Task: estimate the r²SCAN result for Li diffusion by exchange with a vacancy in pentatitanium trisilicide (space group #193) (at a Ti lattice site with a paired Ti vacancy, rich limits bounded by the pure elements or by spontaneously forming vacancies, no competing compounds included) (remark: this method missed its lab check; diffusion in real samples may be far faster).
Answer: activation energy of diffusion with equilibrium vacancies (Ti-rich) 5.35 eV and activation energy of diffusion with equilibrium vacancies (Si-rich) 4.04 eV